Simulation summary

largely disordered La3Cd on amorphous ZrO2 by r²SCAN with HSE06 band edges (remark: a learned potential made the glass; doubtful) → Schottky barrier Φp 4.341 eV
a-Y0.7Zr0.3O1.65 gate dielectric on 4H-SiC by r²SCAN with hybrid band edges (remark: a learned potential made the glass) → hole barrier from 4H-SiC into Y0.7Zr0.3O1.65 2.517 eV
a-Ge0.7Zr0.3O2 gate dielectric on GaN by r²SCAN with hybrid band edges (remark: a learned potential made the glass) → hole barrier from GaN into Ge0.7Zr0.3O2 1.819 eV
amorphous Sc0.9Sr0.1O1.45 on GaN by r²SCAN with hybrid band edges (remark: a learned potential made the glass) → hole barrier from GaN into Sc0.9Sr0.1O1.45 1.023 eV